{"formula": "tetragonal YSi2(001)/rhombohedral NaInS2(10-14) interface", "xc": "r²SCAN+rVV10 with HSE06 band edges", "remark": "this method failed a lab check: a barrier's change between two metals on one substrate", "barrier height ΦBn [eV]": 0.86, "barrier height ΦBp [eV]": 1.94}
{"formula": "Im-3m Nb(110) on P-6c2 BaTiSi3O9(0001)", "xc": "r²SCAN+rVV10 with HSE06 band edges", "remark": "this method failed a lab check: a barrier's change between two metals on one substrate", "barrier height ΦBn [eV]": 0.95, "barrier height ΦBp [eV]": 4.12}
{"formula": "AlF3(11−20) (rhombohedral trifluoride structure)/V(110) interface", "xc": "r²SCAN+rVV10 with HSE06 band edges", "barrier height ΦBn [eV]": 3.30}
{"formula": "P42/mnm MoO2(001) on Fm-3m LiCl(100)", "xc": "r²SCAN+rVV10 with HSE06 band edges", "remark": "this method failed a lab check: a barrier's change between two metals on one substrate", "barrier height ΦBn [eV]": 3.99, "barrier height ΦBp [eV]": 3.91}
{"formula": "PtSi/Si(111), with interfacial Ca", "xc": "r²SCAN with HSE06 band edges", "remark": "this method failed its lab check", "barrier height ΦBn [eV]": 0.57, "barrier height ΦBp [eV]": 0.54}
{"formula": "InP3 on 3C-SiC(110)", "xc": "r²SCAN with HSE06 band edges", "remark": "this method failed its lab check", "barrier height ΦBn [eV]": -0.14, "barrier height ΦBp [eV]": 2.36}
{"formula": "rutile RuO2(100)/pyrochlore La2Zr2O7(110) interface", "xc": "r²SCAN+rVV10 with HSE06 band edges", "remark": "this method failed a lab check: a barrier's change between two metals on one substrate", "barrier height ΦBn [eV]": 3.18, "barrier height ΦBp [eV]": 2.36}
{"formula": "PdTe2 contact to ML WS2", "xc": "r²SCAN+rVV10 with HSE06 band edges", "remark": "this method failed a lab check: a barrier's change between two contacts, against spectra", "barrier height ΦBn [eV]": 0.961, "barrier height ΦBp [eV]": 1.106}
{"formula": "P63/mmc C(0001) on Fm-3m Ar(111)", "xc": "r²SCAN+rVV10 with HSE06 band edges", "remark": "this method failed a lab check: a barrier's change between two metals on one substrate", "barrier height ΦBn [eV]": 3.74, "barrier height ΦBp [eV]": 6.67}
{"formula": "amorphous Dy0.6Ga0.4O1.5/4H-SiC stack", "xc": "r²SCAN with hybrid band edges", "remark": "a learned potential made the glass; this method failed a lab check: barrier for electrons; 4f levels left out", "conduction band discontinuity (Dy0.6Ga0.4O1.5 relative to 4H-SiC) [eV]": -0.268}
{"formula": "rhombohedral Y2C(0001)/antifluorite Na2Te(111) interface", "xc": "r²SCAN+rVV10 with HSE06 band edges", "remark": "this method failed a lab check: a barrier's change between two metals on one substrate", "barrier height ΦBn [eV]": -0.30, "barrier height ΦBp [eV]": 3.02}
{"formula": "VPt2/ZnO(000-1)", "xc": "r²SCAN with HSE06 band edges", "remark": "this method failed its lab check", "barrier height ΦBn [eV]": 0.02, "barrier height ΦBp [eV]": 2.48}
{"formula": "rhombohedral LiPb(11-20)/cubic In2O3(110) interface", "xc": "r²SCAN+rVV10 with HSE06 band edges", "remark": "this method failed a lab check: a barrier's change between two metals on one substrate", "barrier height ΦBn [eV]": -0.13, "barrier height ΦBp [eV]": 2.73}
{"formula": "bcc Cr(111)/trigonal HfS2(0001) interface", "xc": "r²SCAN+rVV10 with HSE06 band edges", "remark": "this method failed a lab check: a barrier's change between two metals on one substrate", "barrier height ΦBn [eV]": 0.25, "barrier height ΦBp [eV]": 1.60}
{"formula": "tetragonal CuAl2(110)/tetragonal Ba2SnO4(001) interface", "xc": "r²SCAN+rVV10 with HSE06 band edges", "remark": "this method failed a lab check: a barrier's change between two metals on one substrate", "barrier height ΦBn [eV]": 0.66, "barrier height ΦBp [eV]": 3.77}
{"formula": "HfOs/InGaAs2(001)", "xc": "r²SCAN with HSE06 band edges", "remark": "this method failed its lab check", "barrier height ΦBn [eV]": -0.09, "barrier height ΦBp [eV]": 0.61}
{"formula": "PdSi/Si(001), with interfacial Er", "xc": "r²SCAN with HSE06 band edges", "remark": "this method failed its lab check; 4f levels left out", "barrier height ΦBn [eV]": 0.40, "barrier height ΦBp [eV]": 0.72}
{"formula": "Zr2Si/Si(001), with interfacial Ga", "xc": "r²SCAN with HSE06 band edges", "remark": "this method failed its lab check", "barrier height ΦBn [eV]": 0.38, "barrier height ΦBp [eV]": 0.73}
{"formula": "AuAl2/AlGaAs2(001)", "xc": "r²SCAN with HSE06 band edges", "remark": "this method failed a lab check: a barrier's change between two contacts on one III–V crystal; this method failed a lab check: a barrier's change between two nitrides or other such compounds on Si or Ge", "barrier height ΦBn [eV]": 1.13, "barrier height ΦBp [eV]": 0.61}
{"formula": "type-B CoSi2(111)/Si(111) contact with Pt dopant on the interfacial Co site", "case": "1.95×10¹⁴ atoms/cm²", "xc": "DFT-HSE06", "remark": "an idealized interface; the same calculation in r2SCAN failed its lab check", "electron SBH [eV]": 0.53, "hole Schottky barrier height [eV]": 0.63}
{"formula": "Pb(111) on PbWO4(001) (scheelite structure)", "xc": "r²SCAN+rVV10 with HSE06 band edges", "barrier height ΦBn [eV]": 0.76}
{"formula": "amorphous Zn0.9Hf0.1O1.1 on Ge", "xc": "r²SCAN with hybrid band edges", "remark": "a learned potential made the glass; this method failed its lab check", "conduction band discontinuity (Zn0.9Hf0.1O1.1 relative to Ge) [eV]": 0.421, "valence band discontinuity (hole barrier) [eV]": 2.34}
{"formula": "ZrPt3/Ga2AsSb(001)", "xc": "r²SCAN with HSE06 band edges", "remark": "this method failed its lab check", "barrier height ΦBn [eV]": 0.20, "barrier height ΦBp [eV]": 0.21}
{"formula": "Ru(0001) on GeO2(100) (rutile structure)", "xc": "r²SCAN+rVV10 with HSE06 band edges", "barrier height ΦBn [eV]": 0.83}
{"formula": "amorphous ZrO2/ML MoS2 stack", "xc": "r²SCAN with hybrid band edges", "remark": "a learned potential made the glass; this method failed its lab check", "conduction band discontinuity (ZrO2 relative to MoS2) [eV]": 1.768, "valence band discontinuity (hole barrier) [eV]": 1.591}
{"formula": "HfSi on SiGe(110)", "xc": "r²SCAN with HSE06 band edges", "barrier height ΦBn [eV]": 0.62, "barrier height ΦBp [eV]": 0.41}
{"formula": "NiBi2/AlGaSb2(110)", "xc": "r²SCAN with HSE06 band edges", "remark": "this method failed its lab check", "barrier height ΦBn [eV]": 0.57, "barrier height ΦBp [eV]": 0.28}
{"formula": "α-Ga(111)/rhombohedral GeTe(11-20) interface", "xc": "r²SCAN+rVV10 with HSE06 band edges", "remark": "this method failed a lab check: a barrier's change between two metals on one substrate", "barrier height ΦBn [eV]": 0.51}
{"formula": "Pd5B2/AlN(0001)", "xc": "r²SCAN with HSE06 band edges", "remark": "this method failed its lab check", "barrier height ΦBn [eV]": 2.84, "barrier height ΦBp [eV]": 2.76}
{"formula": "orthorhombic Fe3Al2Si4(001)/cubic ZrO2(111) interface", "xc": "r²SCAN+rVV10 with HSE06 band edges", "remark": "this method failed a lab check: a barrier's change between two metals on one substrate", "barrier height ΦBn [eV]": 1.21, "barrier height ΦBp [eV]": 3.78}
{"formula": "P6/mmm YSi2(10-10) on I4mm BaSrTi2O6(110) [perovskite (100)]", "xc": "r²SCAN+rVV10 with HSE06 band edges", "remark": "this method failed a lab check: a barrier's change between two metals on one substrate", "barrier height ΦBn [eV]": 0.27, "barrier height ΦBp [eV]": 3.04}
{"formula": "Ba/O-terminated diamond(001)", "xc": "r²SCAN with HSE06 band edges", "remark": "this method failed its lab check", "barrier height ΦBn [eV]": 3.43, "barrier height ΦBp [eV]": 1.86}